Crystal & System & Method & Remark & Slope of the formation energy with tensile biaxial strain in the (001) plane (charge -1, Fermi level at the valence band top) [meV/%] & Slope of the formation energy with tensile strain under uniaxial stress along [100] (charge -1, Fermi level at the valence band top) [meV/%] \\
\hline
monoclinic HfO$_{2}$ & complex of a substitutional Mg impurity at the Hf site and a vacant O site (Mg$_{Hf}$–Va$_{O}$), most stable configuration of each charge state & r²SCAN & the supercell may bias an open shell's anisotropy; not checked against measurements & -1 & -51 \\